First-principles data

1. O vacancy with an extra NH near the interface between amorphous InGaZnO₄ and its amorphous SiO₂ overlayer (structural model 2), 1.7 angstroms inside the SiO₂ (amorphous) from interface 1: HSE (remark: one site in one model; shallow levels aren't counted; the passivant doesn't stay bonded at the defect; includes a wider rearrangement of the stack) equilibrium charge state for EF = E_VBM of a-InGaZnO₄ 3 e, stable charge state at the CBM of amorphous InGaZnO₄ 0.00 e